Computed values

We ran r2SCAN+rVV10 on tetragonal La1 Sb2 Sn1 [P4/mmm] and found that its band centre from the Fermi level (filled shells, Sn 5p) is -2.99 eV, its electrons per atom (filled shells, Sb 5s) is 1.7, its band centre from the Fermi level (filled shells, Sb 5s) is -9.11 eV, its electrons per atom (filled shells, Sb 5p) is 3.2 and its band centre from the Fermi level (filled shells, Sb 5p) is -2.67 eV.